We ran LAK on r²SCAN geometries on an O atom (bonded to 2 In, 1 Ga and 1 Zn at 1.91 to 2.21 Å) in In-Ga-Zn oxide (amorphous, 3:1:1 metal atomic ratio) (defect-free quenched configuration #5) (remark: such values missed their lab check; a learned potential made the glass) and found that its ¹⁷O NMR quadrupolar coupling parameter C_Q is 2.85 MHz.
We ran HSE06 on r²SCAN geometries on an O atom (bonded to 1 In and 2 Ga; 2.81 Å from the defect) at an O vacancy (charge +2; the missing O was bonded to 2 In and 1 Ga; nearest metals In at 2.2 Å, In at 2.3 Å, Ga at 2.8 Å, Ga at 3.3 Å and Ga at 3.5 Å) in amorphous In-Ga-O with In:Ga = 1:2 (remark: such values missed their lab check; a learned potential made the glass; includes a lasting rearrangement of the glass) and found that its ¹⁷O NMR quadrupolar coupling parameter C_Q is 6.09 MHz.
When an O atom (bonded to 2 Ga and 2 Zn at 1.88 to 2.11 Å) in amorphous Ga-Zn-O with Ga:Zn = 1:1 (defect-free quenched configuration #3) is calculated with r²SCAN with semicore states (remark: such values missed their lab check; a learned potential made the glass; the sign means little, as η is near 1), the ¹⁷O NMR quadrupolar coupling parameter C_Q is -2.39 MHz.
When an O atom (bonded to 2 In and 2 Zn; 2.38 Å from the defect) at an O vacancy holding two H (charge +2; as one H on metal and a hydroxyl; the missing O was bonded to 1 Ga and 3 Zn; nearest metals Ga at 1.6 Å, Zn at 2.1 Å, Zn at 2.1 Å, Zn at 2.6 Å and In at 3.4 Å) in In-Ga-Zn oxide (amorphous, 1:3:6 metal atomic ratio) is calculated with HSE06 on r²SCAN geometries (remark: such values missed their lab check; a learned potential made the glass), the ¹⁷O NMR quadrupolar coupling parameter C_Q is 1.90 MHz.
We ran LAK on r²SCAN geometries on an O atom (bonded to 3 In and 1 Zn; 3.16 Å from the defect) at an O vacancy holding one H (charge -1; as H on metal; the missing O was bonded to 2 In and 1 Zn; nearest metals In at 1.4 Å, In at 2.0 Å, Zn at 3.1 Å, Zn at 3.2 Å and In at 3.7 Å) in amorphous In-Zn-O with In:Zn = 2:1 (remark: such values missed their lab check; a learned potential made the glass; metals trap two of the electrons, and in HSE06 such forms are almost never as stable as charge +1; includes a lasting rearrangement of the glass) and found that its ¹⁷O NMR quadrupolar coupling parameter C_Q is 2.19 MHz.
When an O atom (bonded to 4 Ga; 3.91 Å from the defect) at an O vacancy holding two H (charge +2; as one H on metal and a hydroxyl; the missing O was bonded to 2 Ga and 1 Zn; nearest metals Ga at 1.9 Å, Ga at 2.2 Å, Zn at 2.6 Å, Ga at 3.0 Å and Ga at 3.6 Å) in In-Ga-Zn oxide (amorphous, 1:4:1 metal atomic ratio) is calculated with HSE06 on r²SCAN geometries (remark: such values missed their lab check; a learned potential made the glass), the ¹⁷O NMR quadrupolar coupling parameter C_Q is 1.69 MHz.
When an O atom (bonded to 1 In and 3 Zn at 2.02 to 2.17 Å) in amorphous In-Zn-O with In:Zn = 1:3 (defect-free quenched configuration #6) is calculated with LAK on r²SCAN geometries (remark: such values missed their lab check; a learned potential made the glass), the ¹⁷O NMR quadrupolar coupling parameter C_Q is 3.10 MHz.
We ran HSE06 on r²SCAN geometries on an O atom (bonded to 3 Zn; to 1 In and 3 Zn without the defect; 2.67 Å from the defect) at interstitial H (charge +1; as a hydroxyl; nearest metals Zn at 2.4 Å, Zn at 2.4 Å, Zn at 2.5 Å, Zn at 2.6 Å and Zn at 2.7 Å) in amorphous In-Zn-O with In:Zn = 1:5 (remark: such values missed their lab check; a learned potential made the glass; includes a lasting rearrangement of the glass) and found that its ¹⁷O NMR quadrupolar coupling parameter C_Q is 4.66 MHz.
When an O atom (bonded to 3 In and 2 Zn at 2.06 to 2.44 Å) in amorphous In-Zn-O with In:Zn = 1:2 (defect-free quenched configuration #7) is calculated with r²SCAN with semicore states (remark: such values missed their lab check; a learned potential made the glass), the ¹⁷O NMR quadrupolar coupling parameter C_Q is 1.24 MHz.
When an O atom (bonded to 2 Ga and 1 Zn at 1.83 to 2.04 Å) in amorphous In-Ga-Zn oxide (In:Ga:Zn = 1:2:1) (defect-free, quenched sample 5) is calculated with r²SCAN with semicore states (remark: such values missed their lab check; a learned potential made the glass), the ¹⁷O NMR quadrupolar coupling parameter C_Q is 4.96 MHz.
When an O atom (bonded to 2 In and 1 Ga; 3.03 Å from the defect) at interstitial H (charge +1; as a hydroxyl; nearest metals Ga at 2.5 Å, In at 2.6 Å, In at 2.6 Å, In at 2.8 Å and Zn at 3.2 Å) in In-Ga-Zn oxide (amorphous, 2:3:1 metal atomic ratio) is calculated with HSE06 on r²SCAN geometries (remark: such values missed their lab check; a learned potential made the glass; includes a lasting rearrangement of the glass), the ¹⁷O NMR quadrupolar coupling parameter C_Q is 4.29 MHz.
When an O atom (bonded to 2 Ga and 1 Zn; to 1 In, 2 Ga and 1 Zn without the defect; 3.20 Å from the defect) at interstitial H (charge +1; as a hydroxyl; nearest metals Ga at 2.6 Å, In at 2.7 Å, In at 2.7 Å, Ga at 3.0 Å and Zn at 3.4 Å) in amorphous InGaZnO4 (a-InGaZnO4) is calculated with r2SCAN (remark: such values missed their lab check; a learned potential made the glass; includes a lasting rearrangement of the glass), the ¹⁷O NMR quadrupolar coupling parameter C_Q is 3.51 MHz and the asymmetry parameter η of the electric field gradient tensor is 0.59.